According to r²SCAN+rVV10, the reaction Mo(MeCp)(CO)2(NO) → O* + C8H7MoNO2* (Mo(MeCp)(CO)2(NO) = dicarbonyl(methylcyclopentadienyl)(nitrosyl)molybdenum) at a full inhibitor layer of acetylacetone (enol) (bound by Hacac → C5H7O2* + ½ H2; 2.7 per nm²) on W (110), bare (in-plane cell area 1.48 nm²) (remark: not checked against measurements; a spectator ligand has slipped on or left its metal) has an adsorbed-product state energy with respect to the isolated reactants of -1.70 eV.
At the r²SCAN+rVV10 level, Te-site In in free-standing 2H-MoTe$_2$ single layer shows a stable defect charge q (E$_F$ = midgap) of 0.00 e.
At the scalar-relativistic LDA level, the lithium–bromine neutral-atom pair in isolation (lowest-energy state found, with respect to the isolated atoms) (remark: not checked against measurements) shows an interaction potential at an internuclear distance of 0.35 Å of 634.7 eV, an interaction potential at an internuclear distance of 0.4 Å of 467.0 eV, an interaction potential at an internuclear distance of 0.45 Å of 347.6 eV, an interaction potential at an internuclear distance of 0.5 Å of 259.9 eV, an interaction potential at an internuclear distance of 0.6 Å of 148.9 eV and an interaction potential at an internuclear distance of 0.7 Å of 89.61 eV.
At the transition-state theory on r²SCAN+rVV10 level, the reaction N-H* + AlCl3 → N-AlCl2* + HCl (first ligand exchange) on α-cristobalite SiO$_2$(101) with 4.9 × 10¹⁴ NH$_2$ groups per cm² (in-plane supercell area 1.63 nm²) (remark: this method missed its lab check on barriers; a higher saddle may lie on the way; the products lie above the transition state; the surface is metastable, as it has a lower form) shows a log10 of the rate constant in s⁻¹ from the adsorbed state at 100 °C of -2.5, a log10 of the rate constant in s⁻¹ from the adsorbed state at 200 °C of 0.5, a log10 of the rate constant in s⁻¹ from the adsorbed state at 300 °C of 2.5 and a log10 of the rate constant in s⁻¹ from the adsorbed state at 400 °C of 3.8.
According to RPBE//r²SCAN+rVV10, the etch step (*Ge)(*GeH)(*Si)SiF + HF(g) → (*GeH)(*Si)SiF2 + *GeH (HF breaking the Si-Ge back bond) on Si0.5Ge0.5(100)-(2×1), with one H on each dimer atom (at the Si that starts bonded to F at 1.61, Si at 2.36, Ge at 2.39 and Ge at 2.46 Å, whose 2.39 Å bond breaks, 1.22 nm² cell) (remark: not checked against measurements; one random arrangement of the alloy) has a pre-reaction adsorption energy (negative = favorable) of -0.07 eV and an E(product) − E(separated reactants) of -0.17 eV.
At the HSE06 on r²SCAN+rVV10 geometries level, α-PbO2-type TiO2 with 4 Ta for Ti and 1 Ti vacancy in 12 formula units (relaxed to zero stress, lowest-energy configuration sampled, SG P1) (remark: not checked against measurements; the α-PbO2-type cell's phonons weren't tested) shows a calculated VBM–CBM gap of 4.4 eV.
At the r²SCAN ΔSCF level, As on the N site paired with H in an interstitial position in wurtzite GaN (P6$_3$mc, no. 186) (charge +1, atom: Ga with 2 N at 1.85 Å, 1 H at 1.89 Å and 1 As at 2.27 Å, 1.9 Å from the defect) (remark: such values missed their lab check, which had only other elements) shows a Ga 2p core-electron binding energy shift (ΔCEBE) relative to the pristine lattice of 1.19 eV, an initial-state component of the gallium 2p XPS chemical shift, referenced to the defect-free host of 1.53 eV and a final-state relaxation contribution to the Ga 2p BE shift from the perfect-lattice value of -0.34 eV.
At the rev-vdW-DF2 level, HCOOH* dissociation to CHOH* and O* on the Ru(0001) surface with 1.9 preadsorbed EtCp ligands per nm² (slab cell with a surface area of 1.59 nm²) (remark: this method missed its lab check on clean surfaces' barriers; an adsorbed state may be short-lived) shows a reverse reaction barrier with respect to separately adsorbed products of 1.21 eV.
At the PBEsol on rescaled r²SCAN geometries level, a freestanding 2.38 nm thick membrane with (111) surface orientation, made of Au (Fm$\bar{3}$m, no. 225) (10-atomic-layer-thick film) shows a density of states at the Fermi level of 0.293 states/(eV atom).
According to DFT (r2SCAN), an O atom (bonded to 2 Ga and 1 Zn; 3.12 Å from the defect) at an O vacancy (charge +2; the missing O was bonded to 2 In, 1 Ga and 1 Zn; nearest metals Zn at 1.9 Å, In at 2.3 Å, In at 2.5 Å, Ga at 2.5 Å and Ga at 3.6 Å) in a-In–Ga–Zn–O with cation ratio In:Ga:Zn = 10:1:1 (remark: not checked against measurements; a learned potential made the glass; without the cell's charged background, about 0.2 eV higher per unit of positive charge; with the core hole its sign may differ) has an initial-state oxygen 1s core-electron binding energy minus its mean value in the film without defects of 0.61 eV and an initial-state contribution to the O 1s binding energy shift, referenced to the same atom with no defect present of 0.18 eV.
At the LAK on r²SCAN geometries level, a Zn atom (bonded to 5 O at 2.02 to 2.21 Å) in InGaZnO$_4$ (amorphous, quench rate = 270 K/ps) (pristine, quenched model 3) (remark: such values missed their lab check; a learned potential made the glass) shows a ⁶⁷Zn NMR quadrupolar coupling parameter C_Q of 18.8 MHz.
At the harmonic transition-state theory on r²SCAN+rVV10//rev-vdW-DF2 level, the reaction CH2CHO* → CH2CO* + H* on Mo(110) (remark: the same calculation in rev-vdW-DF2 missed its lab check on barriers) shows a log10 k$_{fwd}$ (s⁻¹) at 200 °C of 8.1, a log10 k$_{fwd}$ (s⁻¹) at 300 °C of 9.1, a log10 k$_{fwd}$ (s⁻¹) at 400 °C of 9.7 and a log10 of the reverse rate coefficient in s⁻¹ per surface site at 300 °C, for unit coverages of the reacting species of 5.2.
According to HSE06 on r²SCAN geometries, an O atom (neighbours Zn at 1.99 Å (which has 4 O), Zn at 2.07 Å (4 O), In at 2.18 Å (6 O), In at 2.26 Å (4 O); 2.71 Å from the defect) at an O vacancy (charge +1; the missing O was bonded to 2 In and 1 Zn; nearest metals In at 2.0 Å, Zn at 2.1 Å, In at 2.2 Å, In at 3.1 Å and In at 3.3 Å) in a-In-Zn-O (cation ratio In:Zn = 1:1) (remark: not checked against measurements; a learned potential made the glass; it may ionize in a larger cell; this form is never the stable one in HSE06) has a ¹⁷O Fermi contact term of -46.6 MHz, a smallest-magnitude principal component of the oxygen-17 hyperfine interaction of -35.2 MHz, a principal ¹⁷O HFCC (middle in magnitude) of -35.5 MHz and a largest-magnitude ¹⁷O A-tensor principal component of -69.2 MHz.
According to rev-vdW-DF2//r²SCAN+rVV10, MeOH adsorbed on chlorinated rutile TiO2(110), with 2.6 terminal Cl and 2.6 bridging Cl per nm² (molecularly adsorbed at 0.87 per nm²) (remark: not checked against measurements; depends on the slab's thickness) has an E$_{slab}$+ads − E$_{slab}$ − E$_{ads}$,free of -1.31 eV.
According to DFT (r2SCAN), an O atom (bonded to 2 In, 1 Ga and 1 Zn; to 1 In, 1 Ga and 1 Zn without the defect; 3.16 Å from the defect) at interstitial H (charge -1; as a hydroxyl; nearest metals Zn at 2.5 Å, In at 2.7 Å, Ga at 2.7 Å, Ga at 2.9 Å and Ga at 3.0 Å) in amorphous In-Ga-Zn oxide (In:Ga:Zn = 2:1:2) (remark: such values missed their lab check; a learned potential made the glass; it may ionize in a larger cell; metals trap two of the electrons, and in HSE06 such forms are almost never as stable as charge +1; includes a lasting rearrangement of the glass) has a ¹⁷O C_Q of -2.84 MHz and an electric field gradient asymmetry parameter of 0.43.
At the r²SCAN+rVV10 level, m-phase Hf$_{0.5}$Zr$_{0.5}$O$_2$ (P21/c), uncompensated V_O site fraction 1.56% (epitaxial constraint: polar phase (001), biaxial strain 0%, orientation of lowest energy for this phase, 1 SQS, Hf$_{16}$Zr$_{16}$O$_{63}$) shows a mean net Bader charge of Hf of 2.72 e, a mean net Bader charge of Zr of 2.60 e and a mean net Bader charge of O of -1.35 e.
According to r²SCAN+rVV10, rock salt Al0.75Sc0.25N with Zn on 12.5% of the cation sites and compensating vacancies on 4.17% of the N sites (stress-free, one quasi-random Al30Sc12Zn6N46 cell) has a cell volume per cation of 18.61 Å^3.
According to r²SCAN+rVV10, single Bi atom on free-standing graphene with a C monovacancy (transition state for permeation through the layer) (remark: the spin state depends on the k-mesh) has a Hirshfeld-partitioned spin magnetization on Bi of 0.36 Bohr magnetons and a total magnetic moment of 1 Bohr magnetons.
At the ωB97X-D3(BJ) level, the gas-phase addition WOCl4 + BH3 → WH(BH2O)Cl4 shows an entropy of the singlet transition state for step 1 of 2 relative to the separated reactants at 298 K and 1 bar of -127.4 J/(mol K) and a zero-point energy contribution to the transition-state enthalpy relative to the separated reactants (singlet pathway, step 1 of 2) of 9.6 kJ/mol.
At the DFT-PBEsol level, the band of the Al-F stretch of F bonded to Al (the lower in wavenumber of 2 such; 2 modes per cell) on amorphous Al2O3 with 7.2 F per nm² (1.1 nm² cell) (remark: not checked against measurements; one small patch, and a learned potential made the glass; rough, from few k-points) shows an in-plane infrared intensity I$_x$ + I$_y$ per cell of 380 km/mol.
According to HSE06 (partly with r²SCAN force constants) + T-matrix and Boltzmann transport, Co on the In site in zincblende InP (q = -1, S = 3/2, without phonon–carrier scattering, n$_{def}$ = 1×10²⁰ cm⁻³) (remark: the same calculation in r2SCAN missed its lab check on dopants that give free carriers; leaves out scattering by the defect's spin or reorientation) has a lattice thermal conductivity at 300 K with defect scattering from the mass difference only of 47.2 W/(m·K).
At the hybrid DFT (HSE06) level, O interstitial near the amorphous HfO$_2$/amorphous InGaZn$_4$O$_7$ interface (2.8 Å into the amorphous InGaZn4O7 from interface 1, bonded to 1 In + 1 O + 1 Zn at charge +1, bonded to 1 Ga + 3 Zn at charge -2) (remark: one site in one model; the glass itself may hold the carrier; its depth differs with its charge; this method missed its lab check; includes rebonding) shows a configuration-coordinate difference ΔQ between the 0 and -2 charge states of 20.5 amu^½ Å.
According to hybrid DFT (HSE06), an N vacancy near the interface of pseudomorphic Al0.25Ga0.75N on GaN(0001) (6.2 Å into the GaN from interface 2, the N face, (000-1), of GaN against Al0.25Ga0.75N, at a site bonded to 4 Ga) (remark: one site in one model; a metastable level; this method missed its lab check) has a (+2/+1) charge transition level above the VBM of Al$_{0.25}$Ga$_{0.75}$N of 0.57 eV and a conduction band minimum of Al$_{0.25}$Ga$_{0.75}$N minus the (+2/+1) charge transition level of 3.14 eV.
According to DFT (r2SCAN), hydrogen displaced off-center from the rhodium lattice site in RhSi (Pnma, no. 62) has an Ω$_{rel}$ (supercell size: 192 sites) of -0.2 Å^3, a d$_{min}$(defect–Rh) of 1.67 Å, a displacement of the H defect atom from its site center of 1.27 Å and a Bader charge of the H defect atom of -0.39 e.